DFT results

1. AuAg4CuSn4 (Pm), +1% biaxial strain in the (100) plane, other dimensions held: SevenNet-l3i5 (machine-learned potential) energy relative to the unstrained structure 1.878 meV/atom, half-trace of the in-plane stress tensor (compression negative) 1.333 GPa
2. fcc Ir (Fm-3m, No. 225), sheared by +4.5% between the [110] and [001] axes: PET-OMat-S (machine-learned potential) energy relative to the unstrained structure 23.15 meV/atom, shear component of the stress tensor 11.39 GPa
3. Ge1 Si3 Sn2 (P3m1, No. 156), biaxial ε∥ = -3%, (0001) plane: PET-OMat-S (machine-learned potential) energy relative to the unstrained structure 15.17 meV/atom, half-trace of the in-plane stress tensor (compression negative) -2.835 GPa
4. Ga3 In2 P4 Sb1 (R3m, No. 160), uniaxial strain ∥ [11-20]: -4.5%: BEEF-vdW energy relative to the unstrained structure 14.77 meV/atom, uniaxial stress (tension positive) -4.373 GPa
5. F4 Sr1 Zn1 (I4_1/a, No. 88), biaxial ε∥ = +1.5%, (100) plane: CHGNet 0.3.0 (machine-learned potential) energy relative to the unstrained structure 1.205 meV/atom, half-trace of the in-plane stress tensor (compression negative) 0.928 GPa
6. A-type La2O3, biaxial ε∥ = +2%, (11-20) plane: DFT (PBEsol) energy relative to the unstrained structure 5.621 meV/atom, half-trace of the in-plane stress tensor (compression negative) 2.965 GPa
7. Fe3 Ni2 Pt1 (Cmmm, No. 65), sheared by +1.2% between the [001] and [100] axes: EAM (force field) energy relative to the unstrained structure 0.467 meV/atom, shear component of the stress tensor 1.084 GPa
8. CuAu-ordered Ga2PAs, biaxial ε∥ = -2%, (001) plane: DFT-LDA energy relative to the unstrained structure 7.281 meV/atom, half-trace of the in-plane stress tensor (compression negative) -2.846 GPa
9. Bi2 In5 P2 Sb1 (C2, No. 5), biaxial ε∥ = +0.75%, (001) plane: PET-OMAD-S (machine-learned potential) energy relative to the unstrained structure 0.689 meV/atom, half-trace of the in-plane stress tensor (compression negative) 0.490 GPa
10. Al1 La1 O5 Ti1 (C2/c, No. 15), ε_biax = +3% in the (001) plane, all other strains zero: PET-MAD-S 1.6 (machine-learned potential) energy relative to the unstrained structure 21.09 meV/atom, half-trace of the in-plane stress tensor (compression negative) 8.374 GPa
11. Cu1 Ru4 (Immm, No. 71), biaxial ε∥ = -1.2%, (001) plane: PET-OMat-S (machine-learned potential) energy relative to the unstrained structure 6.084 meV/atom, half-trace of the in-plane stress tensor (compression negative) -6.152 GPa
12. Co1 Ge1 Hf1 (Pnma, No. 62), biaxial ε∥ = -1.2%, (001) plane: MACE-MPA-0 (machine-learned potential) energy relative to the unstrained structure 3.299 meV/atom, half-trace of the in-plane stress tensor (compression negative) -2.856 GPa